Simulation summary

[GFN1-xTB (tight binding)] rhombohedral ordered PbS0.25Te0.75 (R-3m, rhombohedral), under biaxial strain of +1.5% in the (0001) plane: average volume per atom = 28.4 Å³/atom
[PBEsol] monoclinic AgPt3Hf4 (Pm, monoclinic): density of states N(E) averaged over approximately EF ± 0.2 eV = 0.552 states/eV per atom
[HSEsol] tetragonal GaSnNi4Ti2 (P4/mmm, tetragonal): average volume per atom = 13.0 Å³/atom
[TASK] F (Fmmm): electron effective mass m* = 2.53 m0